the reaction Ru(Me-amd)2(CO)2* + O* → Ru(Me-amd)(CO)2* + CH3NC(CH3)(O)NCH3* on Ru(0001) (Me-amd: N,N'-dimethylacetamidinate) was studied in r²SCAN+rVV10//rev-vdW-DF2 (remark: the same calculation in rev-vdW-DF2 missed its lab check; only an estimate, as no saddle converged), where its activation energy relative to the separately adsorbed reactants equals 1.28 eV.